DFT results

LiGdScAl (space group F-43m) was studied in r2SCAN, where its formation energy equals -0.22 eV/atom. CrK₂H₂O (space group #71) was studied in r2SCAN, where its formation energy equals -0.78 eV/atom. HfCsO₂F (space group #123) was studied in HSE06, where its formation energy equals -2.99 eV/atom. Sr4PbFe3O12 (space group Im-3) was studied in PBE, where its formation energy equals -1.84 eV/atom.